According to ωB97X-D3(BJ), the pre-reaction complex of the gas-phase protolysis RhCl(CO)$_2$ + PH$_3$ → Rh(PH$_2$)(CO)$_2$ + HCl (multiplicity: singlet) has a Rh–Cl distance (bond broken in the reaction) of 2.33 Å, a MBO(Rh–Cl) for the bond broken during the reaction of 0.68, a H–P distance (bond broken in the reaction) of 1.40 Å, a MBO(H–P) for the bond broken during the reaction of 0.95, a Rh–P distance (bond formed in the reaction) of 2.29 Å and a Rh-P MBO (bond formed on reaction) of 0.72. According to r²SCAN+rVV10, the etch step (*Ge)Ge(OH)3 + H2O(g) → *GeH + Ge(OH)4(g) (H2O breaking the last Ge-Ge back bond; once the site has reacted with 2 H2O) on (110)-oriented germanium in which every top surface atom carries one H atom (cell area 1.36 nm²) (remark: its k-points omit Γ, so the gap may be too wide) has a position of the slab's highest filled level prior to reaction, with the vacuum level set to zero of -4.88 eV and an E$_{LUMO}$ (slab, before reaction, vs. vacuum) of -3.16 eV. At the r²SCAN+rVV10 level, the reaction CH3(g) + H* → CH4(g) (abstraction by a radical) at a surface N adatom on H-terminated InN(0001)-(2×2) with N adatoms (1.30 nm² supercell) (remark: this method missed its lab check on barriers; a higher saddle may lie on the way; an electron probably moves on adsorption; the barrier may be largely the molecule's release from another site; the surface has already gained unpaired spins) shows an E$_a$ from the adsorbed state of 1.15 eV. According to r2SCAN, Ca diffusion via vacancies in Mo$_3$Si (space group No. 223) (on the Mo sublattice, in a pair with one Mo vacancy) has a net Bader charge of the Ca atom in the transition state of 1.06 e, a Ca magnetic moment at the saddle point of 0 μ_B, a defect relaxation volume in the saddle-point configuration of 5.7 Å^3, a minimum Ca-Mo distance at the transition state of 2.51 Å and a minimum Ca-Si distance at the transition state of 2.77 Å.